Task: estimate the RPBE + dilute-defect thermodynamics result for Rh2Si [Pnma] (0.2 at% Rh above stoichiometry) (remark: the same calculation in r2SCAN missed its lab check on diffusion in compounds; a lower path may exist).
Answer: Arrhenius activation energy of Da for the Rh antisite-vacancy pair at 300 °C, including defect formation and migration 2.75 eV and effective diffusion activation energy parallel to a at 300 °C, divacancy mechanism, including formation and migration terms 3.32 eV